Computed values

We ran TASK on a near-interface O vacancy complexed with 2 H atoms at a-Al2O3/β-Ga2O3(-201) (3.1 Å into the amorphous Al2O3 from interface 1) (remark: one site in one model; the passivant doesn't stay bonded at the defect; its depth differs with its charge; the same calculation in HSE06 missed its lab check) and found that its defect transition energy (+4/+2) measured upward from the top of the β-Ga2O3 valence band is 1.91 eV.

When N on O's site near the interface of amorphous SiO2 on β-Ga2O3(-201) (3.1 Å into the β-Ga2O3 from interface 1) is calculated with TASK (remark: one site in one model; the same calculation in HSE06 missed its lab check), the defect transition energy (+1/0) measured upward from the top of the β-Ga2O3 valence band is 0.28 eV and the defect transition energy (0/-1) measured upward from the top of the β-Ga2O3 valence band is 0.91 eV.